DFT results

[r2SCAN] O dangling bond (backed by one Si) near the interface of SiO2 on Si(110), 5.8 Å deep in amorphous SiO₂ measured from interface 1, Fermi level at the VBM of Si, H₂ molecules as reservoir (remark: one site in one model; not checked against measurements): defect formation energy from the H-passivated site, charge state -1 = 2.42 eV